Calculated properties

1. vertical MoTeS/WTeS heterostructure of monolayers: r²SCAN+rVV10 binding energy per unit area 17.84 meV/Å^2, van der Waals gap 3.326 angstrom, interface dipole 0.046 eV
2. vertical PtSeS/WTeSe heterostructure of monolayers: r²SCAN+rVV10 binding energy per unit area 16.24 meV/Å^2, van der Waals gap 3.392 angstrom, interface dipole 0.128 eV
3. vertical Mo$_{0.5}$W$_{0.5}$Te$_{2}$/ZrSeS heterostructure of monolayers: r²SCAN+rVV10 (remark: unreliable, as it has next to no gap) binding energy per unit area 15.53 meV/Å^2, van der Waals gap 3.579 angstrom, interface dipole -0.187 eV
4. vertical MoSeS/ZrSeS heterostructure of monolayers: r²SCAN+rVV10 binding energy per unit area 15.39 meV/Å^2, van der Waals gap 3.346 angstrom, interface dipole -0.012 eV